DFT results

[BEEF-vdW] Ni4Zn, (110) surface slab, around 12 Å thick, {210} surface in the parent cubic setting, substitutional Cu on the outermost Ni sites: density of states within about 0.2 eV of the Fermi level = 1.069 states/eV per atom, spin polarisation near the Fermi level = -51.67 %, largest spin moment on one atom = 0.351 μB
[hybrid DFT (HSE06)] Hf2IrSi2 (P4/mbm, #127), (100) surface plane, 9.3-Å-thick slab (remark: doubtful): density of states within about 0.2 eV of the Fermi level = 0.296 states/eV per atom